DFT results

HSE06 gives RhNiGe [F-43m] a Poisson's ratio (Voigt–Reuss–Hill average) of 0.355, a polycrystalline longitudinal sound velocity of 5.413 km s⁻¹, a v_t (polycrystal) of 2.565 km s⁻¹ and a Θ_D (elastic) of 355.0 K. LDA predicts that In2CrAlO6 [R3] has a Poisson's ratio (Voigt–Reuss–Hill average) of 0.290, a polycrystalline longitudinal sound velocity of 7.073 km s⁻¹, a v_t (polycrystal) of 3.843 km s⁻¹ and a Θ_D (elastic) of 588.6 K. MACE-MPA-0 (machine-learned potential) gives normal spinel manganese gallate (remark: not the ground state) a Poisson's ratio (Voigt–Reuss–Hill average) of 0.343, a polycrystalline longitudinal sound velocity of 6.604 km s⁻¹, a v_t (polycrystal) of 3.232 km s⁻¹ and a Θ_D (elastic) of 481.2 K. PBEsol predicts that V₂CoNi₅ [I4/mmm] has a Poisson's ratio (Voigt–Reuss–Hill average) of 0.296, a polycrystalline longitudinal sound velocity of 6.722 km s⁻¹, a v_t (polycrystal) of 3.617 km s⁻¹ and a Θ_D (elastic) of 544.8 K.